Simulation summary

rev-vdW-DF2 predicts that the band of the O-H stretch of weakly hydrogen-bonded OH bonded to Hf and Si (mixed with the O-H stretch of weakly hydrogen-bonded OH bonded to Si; one mode per cell) at the reacting site after the step O-HfBr3* + H → O-HfBr2* + HBr (earlier: HfBr4 binds at O-H and loses Br as HBr) on Q³ α-cristobalite SiO2(101) surface (4.9 SiOH nm⁻²) (1.6 nm² cell) (remark: not checked against measurements; the product may have lower forms) has an infrared intensity (per cell, field normal to the surface) of 0.1 km/mol.